compound  space group  system  method  remark  result
phosphosilicate glass with one P to eight Si (modelled as Si32P4O74)  -  reaction P-O + H2O → P-OH + H-O of one molecule with one P-O bond, at one 1.58 Å bond picked for a low transition state and for a low product, with the attacked P bonded to 4 O, and the leaving O to 1 P and 1 Si at an angle of 147° to the bond  r²SCAN+rVV10  the glass is a bond-switching model  zero-point correction to the energy of the molecule beside the bond before it reacts (relative to the free gas and the empty glass) 0.11 eV
RuH(PF₃)₂(a) → RuH(PF₃)(a) + PF₃(a) on the ruthenium (0001) surface  -  -  harmonic transition-state theory on RPBE//rev-vdW-DF2  a bond is so stretched that an adsorbate may be little more than its pieces; a ligand is bound by another atom than usual  log10 of the forward rate constant in s⁻¹ (200 °C) 12.7; log10 of the forward rate constant in s⁻¹ (300 °C) 12.8; log10 of the forward rate constant in s⁻¹ (400 °C) 12.8; log10 of the backward rate constant in s⁻¹ (300 °C, per site at unit coverages) 9.6
RuAl (CsCl prototype), Σ5 (310)[001] symmetric tilt GB, W on Ru site  -  one solute atom per 0.84 nm²  RPBE  not checked against measurements  Rice-Wang change in the work of separation per solute atom (negative if embrittling) (solute at its most stable site on either fracture surface) -0.08 eV
polar o-HfO₂ co-doped on the cation sublattice with Lu (6.25%) and Ta (6.25%)  -  stress-free, one quasi-random Hf28Lu2Ta2O64 cell  HSE06  not checked against measurements  mean optical permittivity 4.44
CH₃C(C)CH* dissociation to CH₃CC* + CH* on Mo₃Si(110)-Si  -  -  harmonic transition-state theory on RPBE//rev-vdW-DF2  -  log10 of the forward rate constant in s⁻¹ (200 °C) -2.8; log10 of the forward rate constant in s⁻¹ (300 °C) 0.1; log10 of the forward rate constant in s⁻¹ (400 °C) 2.1; log10 of the backward rate constant in s⁻¹ (300 °C, per site at unit coverages) 8.0
polar orthorhombic ZrO₂ with Ce substituting for 6.25% of the cations  -  (111) film at 0% biaxial strain, one quasi-random Zr30Ce2O64 cell, uniform polarization reversal with the polar and spacer layers swapping roles  r²SCAN+rVV10  not checked against measurements  switching barrier 32.1 meV per formula unit; energy of the reversed state relative to the start, with the dopants left in place 0.0 meV per formula unit; spontaneous polarization (half the charge switched along c) 50.7 μC/cm²; spontaneous polarization (normal to the film) 29.6 μC/cm²
bare TiN(100)  -  reaction [C2H3O2]* + Ru(chd)(CO)3 → [C2H3O2]Ru(chd)(CO)2* + CO (Ru(chd)(CO)3 = tricarbonyl(1,3-cyclohexadiene)ruthenium) at a full inhibitor layer of acetic acid (bound by AcOH → C2H3O2* + ½ H2; 5.6 per nm²), 1.78 nm² cell  optB88-vdW//r²SCAN+rVV10  not checked against measurements; from a constrained structure, not a true saddle; its electronic state is in doubt  activation barrier (from the adsorbed state) 4.12 eV
polar orthorhombic ZrO₂ with Te substituting for 3.12% of the cations  -  stress-free, one quasi-random Zr31TeO64 cell  PBEsol  not checked against measurements  lattice constant a 5.267 Å; lattice constant b 5.058 Å; lattice constant c 5.076 Å
InGaZnO₄ in a low-density amorphous state at 5.53 g/cm³  -  O atom (neighbours Ga at 1.84 Å (which has 5 O), In at 2.10 Å (5 O), In at 2.15 Å (6 O)), defect-free, quenched sample 2, 1 eV broadening, energy scale calibrated to ZnO's measured peak  LAK with a full core hole on r²SCAN geometries  such values missed their lab check; a learned potential made the glass  onset of the O K-edge absorption (where the cross-section reaches 0.25 Mb) 531.61 eV; centroid of the O K-edge absorption (over 528 to 548 eV) 538.58 eV; peak energy of the O K-edge absorption (1st of 5 peaks) 532.9 eV; peak energy of the O K-edge absorption (2nd of 5 peaks) 534.3 eV; peak energy of the O K-edge absorption (3rd of 5 peaks) 539.0 eV; peak energy of the O K-edge absorption (4th of 5 peaks) 543.4 eV
initially bare rutile TiO2(110), after replacing 0.9 O per nm² by 2 Br each  -  1.15 nm² cell  r²SCAN+rVV10  a rebuilt layer, which a real surface needn't reach; from a provisional projection; sensitive to the slab's thickness  mean ICOHP of the intact back bonds to O before the modification (surface Ti bonded to 1 Br of the added atoms) -3.94 eV; mean ICOHP of the intact back bonds to O after the modification (surface Ti bonded to 1 Br of the added atoms) -4.34 eV
native oxide of tungsten, modeled as amorphous WO₃ with 4.1 OH per nm²  -  reaction Ru(EtCp)(NC4H4) → RuC11H13N(H)* (in which the surface's O-H bond parts, with what it took from the surface in brackets; Ru(EtCp)(NC4H4) = (ethylcyclopentadienyl)(pyrrolyl)ruthenium), 1.46 nm² cell  r²SCAN+rVV10  one patch of a glass that a learned potential made  length of the new N-H bond in the product 1.05 Å
enol acetylacetone adsorbed on clean W(110)  -  coverage 0.88 per nm², intact  RPA@PBEsol//r²SCAN+rVV10  not checked against measurements; the RPA's k-mesh may be too coarse  adsorption energy (negative if bound) -2.45 eV
polar orthorhombic (Pca21) ZrO2 with Y on 6.25% of the cation sites and compensating vacancies on 1.56% of the O sites  -  (111) film at -1% biaxial strain, one quasi-random Zr30Y2O63 cell, single domain, axis 1 the long one and 3 along the polarization as counted from fluorite  r2SCAN  not checked against measurements  piezoelectric constant e33 -1.40 C/m²; piezoelectric constant e31 -1.18 C/m²; piezoelectric constant e32 -1.73 C/m²; piezoelectric constant e15 -0.16 C/m²; piezoelectric constant e24 0.74 C/m²
a-Al₂O₃ surface covered with fluorine at 7.2 atoms/nm²  -  reaction [C6H7N]* + MoO2Cl2 → [C6H7N]·MoO2Cl2 at a full inhibitor layer of aniline (bound by aniline → aniline*; 0.9 per nm²), 1.11 nm² cell, gas at 10 Pa  transition-state theory on HSE06-D3(BJ)//r²SCAN+rVV10  not checked against measurements; one patch of a glass that a learned potential made; the slab has a lower form; with estimated vibrations  log10 of the net rate per site in s⁻¹, ignoring competing reactions (250 °C) -9.6; log10 of the net rate per site in s⁻¹, ignoring competing reactions (400 °C) -6.3; log10 of the net rate per site in s⁻¹, ignoring competing reactions (550 °C) -4.3
NH₃ oxidative addition to [Ru(dmbd)(CO)₂] forming [RuH(dmbd)(NH₂)(CO)₂] in the gas phase  -  dmbd: 2,3-dimethylbutadiene  PW6B95-D3(BJ)//ωB97X-D3(BJ)  the same calculation in ωB97M-V missed its lab check on activation energies  activation enthalpy at 298 K (from separated reactants, singlet path) 86.5 kJ/mol
La2O3  P-3m1  cleavage on the (0001) plane, A-type structure, cut between atomic planes 1.79 Å apart, with O outermost on both sides  r2SCAN  -  traction (at a rigid opening of 0.15 Å) 9.16 GPa; traction (at a rigid opening of 0.3 Å) 12.7 GPa; traction (at a rigid opening of 0.45 Å) 13.4 GPa; traction (at a rigid opening of 0.6 Å) 12.5 GPa; traction (at a rigid opening of 0.8 Å) 10.6 GPa; traction (at a rigid opening of 1.05 Å) 7.90 GPa
thermal ALD of CoAl on Al/Co-terminated CoAl(110) from CoCp2, then AlH(CH3)2  -  doses: 10 Pa for 2 s then 100 Pa for 10 s, with 5 s purges  a mean-field microkinetic model on RPBE//rev-vdW-DF2 (worse than guessing on published processes)  this model missed its lab check; the model has no sink for the precursor's carbon, so any that stays limits growth; no growth of CoAl, with solid C favoured; that may be false, as this functional puts deposition too far uphill  net Al growth per cycle (400 °C) 0.00 atoms/nm²; net Co growth per cycle (400 °C) 0.00 atoms/nm²
methylated amorphous SiO2 (a model of SiOCH), with 2.8 Si-CH3 and 1.4 OH per nm², carrying the product of O-H* + Ru(dmbd)(CO)3 → O-Ru(CO)3(dmbd·H)*  -  reaction Ru(CO)3(dmbd·H)* + H2 → Ru(CO)2(dmbd·H)(H2)* + CO, 1.45 nm² cell, gas at 10 Pa  transition-state theory on r²SCAN+rVV10  not checked against measurements; one patch of a glass that a learned potential made; the ligand could probably leave far faster unaided; the saddle may be that of another motion; the slab may have a lower form; with estimated vibrations  log10 of the prefactor of the reaction from the adsorbed state in s⁻¹ (250 °C) 11.5; log10 of the rate constant of the reaction from the adsorbed state in s⁻¹ (250 °C) -2.9
Si(111), with one Cl on each top Si atom, after replacing 2.6 Cl per nm² by F  -  reaction Cl(surface) + HF(g) → F(surface) + HCl(g), 1.15 nm² cell  RPBE//r²SCAN+rVV10  r2SCAN+rVV10 missed its lab check on metals  mean reaction energy (from zero up to this coverage) -0.33 eV; mean reaction energy (from 0.9 per nm² up to this coverage) -0.33 eV
second intermediate in the aqueous cleavage of the Si-Si bond of Si(OH)3-SiH3 (a cluster model of silicon) by OH⁻  -  1 further explicit water, etchant at 1 mol/L, associative path; at this point: with the bond broken and a new group on the center  B3LYP-D4/C-PCM  -  Si-Si distance (bond to the leaving group) 4.448 Å
polar Pca2₁ Hf₀.₅Zr₀.₅O₂ containing Gd on 6.25% of cation sites together with compensating O-site vacancies on 1.56% of O sites  -  (001) film at 0% biaxial strain, one quasi-random Hf15Zr15Gd2O63 cell, uniform polarization reversal through the tetragonal structure  r²SCAN+rVV10  4f levels left out  volume per cation site (at the transition state) 33.97 Å³; computed band gap (at the transition state) 4.14 eV
HCN adsorbed on Rh(111)  -  -  optB88-vdW//rev-vdW-DF2  the same calculation in rev-vdW-DF2 missed its lab check  adsorption energy (negative if bound) -1.42 eV; formation energy (against CH4(g), NH3(g) and H2(g)) 1.68 eV
amorphous HfO₂ with 6.7 OH/nm²  -  inhibitor layer of (tert-butyl)(dimethylamino)dimethylsilane (bound by SiMe2(tBu)(NMe2) + H* → SiC6H15* + C2H7N), 1.19 nm² cell  optB88-vdW//r²SCAN+rVV10  r2SCAN+rVV10 missed its lab check on layers' densities and losses; one patch of a glass that a learned potential made; this layer may not form  reaction energy per added molecule (from 0 to 0.8 per nm²) -1.08 eV; reaction energy per added molecule (from 0.8 to 1.7 per nm²) -1.38 eV; reaction energy per added molecule (from 1.7 to 2.5 per nm²) 0.00 eV
Ir(CH₂CHCH)(CO)₃ adsorbate on Ir(111)  -  -  rev-vdW-DF2  some starts fell apart, so it may be short-lived  shortest bond from adsorbate Ir to surface Ir 2.69 Å; shortest bond from adsorbate C to surface Ir 1.96 Å; longest Ir-C bond length within the adsorbate 2.15 Å; longest C-C bond length within the adsorbate 1.47 Å; longest C-O bond length within the adsorbate 1.18 Å